Computed values

Calculations on gaseous GaH2(NHtBu) (name: (tert-butylamido)dihydridogallium) with G0W0@ωB97X-D3(BJ)//ωB97X-D3(BJ) (remark: not checked against measurements) yield an electron binding energy of occupied level 14, numbered downward from the highest with degenerate levels taken together of 23.9 eV, an electron binding energy of occupied level 15, numbered downward from the highest with degenerate levels taken together of 25.8 eV, an electron binding energy of occupied level 16, numbered downward from the highest with degenerate levels taken together of 25.9 eV and an electron binding energy of occupied level 17, numbered downward from the highest with degenerate levels taken together of 27.4 eV.